First-principles data

Task: estimate the HISS result for a Li atom occupying an Ag lattice site in InAgPt6 [P4/mmm, tetragonal] (1-in-4 replacement).
Answer: DOS within ~0.4 eV of E_F 0.606 states/eV per atom

Q: What does DFT-LDA give for GaAg3Sr [I4mm, tetragonal]?
A: The DOS within ~0.4 eV of E_F is 0.435 states/eV per atom.